Simulation summary

RhSi (rhodium silicide) (space group Pnma), lanthanum substituting for silicon; optB86b-vdW on r2SCAN geometries (remark: not checked against measurements; may not be converged with the cell's size); dissolution energy of La with elemental bulk La and Si as reference states 2.68 eV
ZrB2 (zirconium diboride) (space group P6/mmm), V_Zr–F complex, Zr vacancy creation plus F insertion beside 1 B, chemical potentials set by F2 gas and pure zirconium; RPBE on rescaled r2SCAN geometries (remark: not checked against measurements); solution energy without ZPE correction 5.08 eV; impurity solution energy after r2SCAN zero-point correction 5.11 eV
interstitial Bi in amorphous Pd80Si20, largest-void insertion with ionic relaxation, mean of the per-site values; r2SCAN (remark: not checked against measurements; a learned potential made the glass); solution energy relative to bulk Bi 0.24 eV; saddle-point solution energy of the lowest-barrier hop vs. bulk Bi 1.10 eV
MoN (molybdenum mononitride) (space group Pnma), V_N–He complex, He adjacent to 4 Mo and 3 N, E_f(vacancy) included, reference states: He gas for the solute, pure N for the removed atom; r2SCAN+rVV10 on rescaled r2SCAN geometries (remark: not checked against measurements; the defect's cell may have distorted, which slightly raises its energy); solution energy without ZPE correction 5.83 eV; impurity solution energy after r2SCAN zero-point correction 5.93 eV
IrO2 (space group P42/mnm), interstitial Fe; optB86b-vdW on r2SCAN geometries (remark: not checked against measurements); solution energy of Fe relative to bulk Fe 2.22 eV
AuAl2 (purple gold) (space group Fm-3m), V_Au–Br complex, Br neighboring 8 Al, incl. Au vacancy formation, μ_Br from HBr with H2 as product, μ_Au from pure Au; RPBE on rescaled r2SCAN geometries (remark: not checked against measurements); solution energy without ZPE correction 3.65 eV; impurity solution energy after r2SCAN zero-point correction 3.64 eV
Pd2Si (palladium silicide) (space group P-62m), titanium substituting for palladium, lowest of the nonequivalent sites, elemental-reference or zero-vacancy-energy bounds for the rich limits, equilibrium with other compounds disregarded; optB86b-vdW on r2SCAN geometries (remark: not checked against measurements); dissolution energy of Ti from bulk Ti (Pd-rich) 0.13 eV; dissolution energy of Ti from bulk Ti (Si-rich) -0.88 eV
V2N (divanadium nitride) (space group P-31m), V_N–O complex, lowest-energy N site, O with 6 V neighbours, incl. vacancy formation energy, O from H2O with H2 as by-product, μ(N) from elemental N; r2SCAN (remark: not checked against measurements); solution energy without ZPE correction 1.66 eV; ZPE-corrected solution energy 1.45 eV
Ti3SiC2 (titanium silicocarbide) (space group P63/mmc), zinc substituting for carbon; r2SCAN (remark: not checked against measurements); solution energy of Zn relative to bulk Zn and diamond 5.09 eV
single Hf atom inserted into an amorphous SiN:H network with 20 at.% H, defect charge 0, energetically preferred site of each cell, arithmetic mean over cells; PBEsol on r2SCAN geometries (remark: not checked against measurements; the glass is a bond-switching model; the glass settled further in some cells); solution energy relative to bulk Hf -0.63 eV; solution energy referenced to the isolated Hf atom -7.69 eV
Mo2C (dimolybdenum carbide) (space group Pbcn), yttrium substituting for molybdenum; r2SCAN (remark: not checked against measurements); dissolution energy of Y with elemental bulk Y and Mo as reference states 0.53 eV
Ta2AlC (space group P63/mmc), V_Ta–B complex, B next to 2 Al and 4 Ta, one Al atom moved from its own site to a site of Ta, including the vacancy's formation, B taken from α-rhombohedral B, removed Ta referred to the pure element; r2SCAN (remark: not checked against measurements; a site further from the vacancy may bind it more); solution energy without ZPE correction 4.21 eV
ZrSi2 (zirconium disilicide) (space group Cmcm), zinc substituting for zirconium, chemical potentials bounded by the elemental phases or spontaneous vacancy formation, competing compounds not considered; r2SCAN (remark: not checked against measurements); dissolution energy of Zn from bulk Zn (Zr-rich) 3.82 eV; dissolution energy of Zn from bulk Zn (Si-rich) 2.24 eV
Ti2AlC (space group P63/mmc), interstitial sodium; r2SCAN (remark: not checked against measurements; a structure wasn't relaxed in its final electronic state; it pushes an atom of Al off its site); solution energy of Na relative to bulk Na 3.49 eV
Ni2Al3 (space group P-3m1), silicon substituting for nickel, chemical potentials bounded by the elemental phases or spontaneous vacancy formation, competing compounds not considered; PBEsol on r2SCAN geometries (remark: not checked against measurements); dissolution energy of Si from bulk Si (Ni-rich) 1.63 eV; dissolution energy of Si from bulk Si (Al-rich) 0.08 eV
MoC (space group P-6m2), Os on C's site; r2SCAN (remark: not checked against measurements); solution energy of Os relative to bulk Os and diamond 7.42 eV